DFT results

## molybdenum silicide MoSi<sub>2</sub> in No. 139, copper diffusing interstitially
optB86b-vdW on r2SCAN geometries results
remark: not checked against measurements
migration barrier within the (001) plane: 3.14 eV
upper-bound activation energy for migration in three dimensions: 3.54 eV

## Zr adatom on the Si-terminated C49 ZrSi<sub>2</sub>(021) surface, ideal cut
DFT-PBEsol results
remark: the same calculation in r2SCAN missed its lab check on pure metals' adatoms; a lower form of the defect may exist; another, rearranged cut of this plane is lower; this ideal face wouldn't be stable in equilibrium
migration barrier parallel to [100]: 1.43 eV
sum of formation and migration energies for diffusion along [100], stoichiometric composition at 300 °C: 3.30 eV

## face-centered cubic Al, diffusion of aluminum-site zinc via aluminum vacancies, path: the lowest for long-range travel
DFT (r2SCAN) results
migration barrier: 0.72 eV

## the Al vacancy on Al/Zr-terminated CrB-type ZrAl(001), ideal cut
RPBE results
remark: the same calculation in r2SCAN missed its lab check on pure metals' adatoms; this ideal face wouldn't be stable in equilibrium
migration barrier parallel to [100]: 0.86 eV
sum of formation and migration energies for diffusion along [100], stoichiometric composition at 300 °C: 1.44 eV